Calculated properties

## MgO (Fm-3m, No. 225), N_{O}, μ_tot(q = 0) = 1 μB, μ_tot(q = -1) = 0 μB
DD-r2SCAN results
mass-weighted lattice relaxation ΔQ between the 0 and -1 charge states: 1.38 amu^½ Å
peak atomic displacement for the 0/-1 charge-state pair: 0.10 Å

## clean Si(001)-(2×1) surface, band of the Ge-H stretch of GeH2 bonded to C and Si (the lower in wavenumber of 2 such; one mode per cell) at the reacting site after the step GeH3CH3(g) → GeH2CH3* + H* (at the two atoms of one dimer (bare Si and bare Si)), 2.4 nm² supercell
rev-vdW-DF2 results
remark: not checked against measurements; the product may have lower forms
IIR per cell (E ⊥ surface): 0.8 km/mol

## InF3(01-12) surface, reaction In* + 3 F* + NMe3(g) → In vacancy + InF3(NMe3)(g) at a top In atom (originally bonded to 6 F), surface unit cell of 1.17 nm²
rev-vdW-DF2//r2SCAN+rVV10 results
remark: not checked against measurements
net reaction energy per atom removed: 2.69 eV

## regular Si-Si bond with added OH near the interface of Si4O5N2 on Si(001), Si side of interface 1, d = 1.0 Å
r²SCAN results
remark: one site in one model; shallow levels aren't counted; a lower structure may be missing; the defect moves or rebonds away from this site
thermodynamically stable charge state with the Fermi level at the Si valence band maximum: 1 e
equilibrium charge state at EF = EC in Si: -1 e

## gaseous GaMeCl2, name: dichloro(methyl)gallium
G0W0@ωB97X-D3(BJ)//ωB97X-D3(BJ) results
remark: not checked against measurements
binding energy of occupied level 2, counted from the highest, with levels of like energy grouped: 11.7 eV
binding energy of occupied level 3, counted from the highest, with levels of like energy grouped: 12.3 eV
binding energy of occupied level 4, counted from the highest, with levels of like energy grouped: 12.7 eV
binding energy of occupied level 5, counted from the highest, with levels of like energy grouped: 12.9 eV
binding energy of occupied level 6, counted from the highest, with levels of like energy grouped: 15.0 eV
binding energy of occupied level 7, counted from the highest, with levels of like energy grouped: 15.6 eV

## a single Pd adatom on bare β-Si3N4(0001)
r2SCAN+rVV10 results
remark: this method missed its lab check on metal adatoms; the surface is metastable, as it has a lower form
atomic adsorption energy with respect to the isolated atom (negative means binding): -4.340 eV

## clean hexagonal La2O3(0001), surface O atom (bonded to 3 La, and to Si of the adsorbate; 0.6 Å above the adsorbate-free surface's top heavy atom) beside reacted SiHCl3 (split into Cl2HSi (on La and O) and Cl (on La)), surface coverage 0.83 nm⁻²
PBEsol ΔSCF on r2SCAN+rVV10 geometries results
remark: its lab check passed, but had no case like this; the substrate's O line converged slowly; other products may be lower; a little less sure, as it converged slowly
O 1s chemical shift referenced to the substrate's own O 1s line: 2.39 eV

## Ni(CH3C(O)CHC(CH2)O) adsorbed on Al-terminated Ni2Al3(10-11)
r2SCAN+rVV10//rev-vdW-DF2 results
remark: the same calculation in rev-vdW-DF2 missed its lab check
energy of formation from Ni(s), CH4(g), H2O(g) and H2(g): 3.11 eV

## Ga-Zn-O in the amorphous phase (Ga:Zn at. ratio 1:1), O atom (neighbours Ga at 1.81 Å (which has 4 O), Ga at 1.83 Å (4 O), Zn at 2.04 Å (4 O); 2.28 Å from the defect) at an O vacancy (charge +2; the missing O was bonded to 1 Ga and 3 Zn; nearest metals Zn at 2.0 Å, Zn at 2.3 Å, Zn at 2.5 Å, Ga at 3.2 Å and Ga at 3.2 Å), broadened by 1 eV, energy scale aligned to the experimental peak of ZnO
r2SCAN with half a core hole results
remark: such values missed their lab check; a learned potential made the glass; includes a lasting rearrangement of the glass
X-ray absorption onset E_onset at the O K edge (0.25 Mb criterion): 532.14 eV
centre of gravity of the oxygen K-edge X-ray absorption spectrum over 528–548 eV: 539.32 eV
O K-edge XAS peak position (1st of 4 peaks): 536.2 eV
absorption peak position E_peak at the O K edge (peak 2 of 4): 538.2 eV
O K-edge absorption peak energy (3rd of 4 peaks): 540.8 eV
oxygen K-edge absorption peak energy (4th of 4 peaks): 544.7 eV

## hafnon (HfSiO4), La_{Hf}–La_{Hf} pair, charge -1, spin 1/2, about C2h symmetry, nucleus: La with 8 O at 2.27 to 2.50 Å, part of the defect, 2.33 Å from the atom with the most spin, mean of 2 alike
PBEsol on HSE06 geometries results
∫(ρ↑ − ρ↓) dV over the atom's Voronoi cell: 0.017 electrons

## reaction RuCl2(CO)3(g) + 5/2 AlH(CH3)2(g) → RuAl(s) + 5/4 Al(CH3)2Cl(g) + 1/4 AlCl3(g) + 3 CO(g) + 5/2 CH4(g)
optB88-vdW//rev-vdW-DF2 results
remark: this method missed its lab check, putting depositions too far uphill
reaction energy from total electronic energies: -3.95 eV
Gibbs free energy change at 200 °C for gaseous reactants and products each at 1 bar: -5.64 eV
Gibbs free energy change at 300 °C for gaseous reactants and products each at 1 bar: -6.01 eV
Gibbs free energy change at 400 °C for gaseous reactants and products each at 1 bar: -6.37 eV

## the product complex of the gas-phase ligand exchange MoO2Br2 + GeH4 → MoH(O)2Br + GeH3Br, singlet
ωB97M-V//ωB97X-D3(BJ) results
remark: not checked against measurements
enthalpy relative to the separated reactants at 298 K: 35.6 kJ mol⁻¹

## monoclinic Ga2O3, P_{O}, defect charge -1, O site with coordination number 3, local symmetry Cs
HSE06 at r2SCAN's lattice results
average distance between the defect P atom and 3 neighboring Ga atoms: 2.240 Å

## amorphous multicomponent oxide with In, Ga and Zn cations in a mole ratio of 3:1:1, O atom (bonded to 1 In and 2 Ga; 2.86 Å from the defect) at an O vacancy (charge +2; the missing O was bonded to 2 In, 1 Ga and 1 Zn; nearest metals Zn at 2.3 Å, In at 2.5 Å, In at 2.7 Å, Ga at 2.9 Å and In at 3.1 Å)
HSE06 on r2SCAN geometries results
remark: such values missed their lab check; a learned potential made the glass
¹⁷O quadrupole coupling C_Q (eQV_zz/h): 5.51 MHz

## SiH3N(CH3)2 on Si-terminated tetragonal MoSi2(112) in the presence of preadsorbed bromine (6.5 × 10¹⁴ atoms/cm²), 1.24 nm² surface supercell
rev-vdW-DF2 results
remark: the surface itself rearranges; the layer rearranges into a higher form than its reference, and a lower one may exist; the layer has a lower arrangement that the search missed
net Bader charge of the adsorbate: -0.02 e
change in work function due to adsorption: -0.89 eV
highest harmonic vibrational frequency of the adsorbate: 3079 cm^-1

## (2×1)-reconstructed Ge(100) surface with each dimer capped by one OH and one H and all OH on the same side of the row, band of the Hf-O stretch of OH bonded to Ge and Hf (mixed with the antisymmetric Hf-Cl stretch of Cl bonded to Hf; one mode per cell) at the reacting site after the step O-H* + HfCl4 → O-HfCl3* + HCl, 1.3 nm² supercell
GGA-PBEsol results
remark: not checked against measurements; the product may have lower forms; rough, from few k-points
IR intensity per cell summed over both in-plane directions: 110 km/mol

## baddeleyite (ZrO2), Ti_{Zr}–Sc_{Zr} pair, charge 0, spin 1/2, about C1 symmetry, nucleus: Sc with 7 O at 2.12 to 2.34 Å, part of the defect, 2.19 Å from the atom with the most spin
DD-PBE0 on HSE06 geometries results
remark: not checked against measurements; a lower, rearranged state exists
⁴⁵Sc quadrupolar coupling constant CQ: 15.9 MHz

## gaseous OsO2, name: osmium dioxide
G0W0@ωB97X-D3(BJ)//ωB97X-D3(BJ) results
remark: not checked against measurements
binding energy of occupied level 7, counted from the highest, with levels of like energy grouped: 12.9 eV
binding energy of occupied level 8, counted from the highest, with levels of like energy grouped: 13.4 eV
binding energy of occupied level 9, counted from the highest, with levels of like energy grouped: 13.9 eV
binding energy of occupied level 10, counted from the highest, with levels of like energy grouped: 14.8 eV
binding energy of occupied level 11, counted from the highest, with levels of like energy grouped: 15.2 eV
binding energy of occupied level 12, counted from the highest, with levels of like energy grouped: 15.3 eV

## an As dangling bond (backed by three Ga) with added F near the interface of HfO2 on GaAs(110), 1.1 Å into the GaAs from interface 2, the lower (110) face of GaAs against HfO2
HISS results
remark: one site in one model; the site was built around H, so may be tight; a lower structure may be missing; the passivant doesn't stay bonded at the defect; the defect moves or rebonds away from this site; its depth differs with its charge; not checked against measurements
detachment energy of fluorine as a free atom, with the charge state staying at -1: 4.89 eV
binding energy relative to an isolated F atom (positive if bound) with the Fermi level at the valence band maximum of GaAs: 4.56 eV
F binding energy Eb (free-atom reference, positive if bound, EF at GaAs midgap): 5.16 eV
E_bind(F) (isolated-atom reference, exothermic positive, EF = E_CBM of GaAs): 5.97 eV

## loss of a C atom from CHCHCCHC* to the Rh(100) surface, leaving CHCHCCH* + C*
harmonic transition-state theory on rev-vdW-DF2 results
remark: this method missed its lab check on barriers
log10 of the forward rate constant in s⁻¹ at 200 °C: 3.4
log10 of the forward rate constant in s⁻¹ at 300 °C: 5.1
log10 of the forward rate constant in s⁻¹ at 400 °C: 6.4
log10 of the reverse rate coefficient in s⁻¹ per surface site at 300 °C, for unit coverages of the reacting species: -3.5

## NaCl (Fm-3m, No. 225), (111)[11-2] shear loading, all other σij = 0
r²SCAN results
remark: past the first instability in r2SCAN
lowest vibrational frequency of a small supercell strained 28% in shear (rigid translations removed, imaginary shown as negative): -1.61 THz
lowest vibrational frequency of a small supercell strained 31.5% in shear (rigid translations removed, imaginary shown as negative): -2.50 THz
lowest vibrational frequency of a small supercell strained 35% in shear (rigid translations removed, imaginary shown as negative): -3.06 THz

## NbAs (I41md, No. 109), freestanding 1.13 nm (112) film, 10-atomic-layer slab with inequivalent surfaces, ordered H overlayer adsorbed on the Nb-terminated top at a coverage of 3.2 atoms nm⁻², current in the [1-10] direction at 300 K
PBEsol on rescaled r2SCAN geometries results
remark: not checked against measurements; functionals differ widely on its moments
Sharvin conductance per unit width with EF shifted by -0.2 eV: 1.80 G₀/nm
Sharvin conductance per unit width with EF shifted by -0.1 eV: 2.66 G₀/nm
Sharvin conductance per unit width with EF shifted by +0.1 eV: 3.35 G₀/nm
Sharvin conductance per unit width with EF shifted by +0.2 eV: 2.37 G₀/nm

## grain-boundary diffusion of Hf along the (10-12)[1-210] symmetric tilt boundary of hcp Ru
r²SCAN results
remark: this method missed its lab check
diffusion activation energy along [1-210], including any defect formation: 3.70 eV
diffusion activation energy along [10-1-1], including any defect formation: 4.69 eV
activation energy difference relative to bulk diffusion, along the easiest direction: -1.16 eV
effective boundary activation energy with segregation, Qgb + E_seg, minus the bulk activation energy (lowest-Q direction): -2.03 eV

## silicon-rich hydrogenated amorphous silicon nitride (SiN:H) with 13% H (modelled as Si52N56H16), one NH3 molecule, at one cell's lowest site, centred 2.3 Å from the nearest atom of the undisturbed glass, closest contact H to H 1.85 Å, at rest
r2SCAN+rVV10 results
remark: the glass is a bond-switching model; for the intact gas, which may also react with the glass
net Bader charge on the molecule: -0.04 e
maximum bond length in the molecule: 1.028 Å
displacement of the most displaced atom of the amorphous host: 0.26 Å
glass-network distortion energy ΔE_dist: 0.84 eV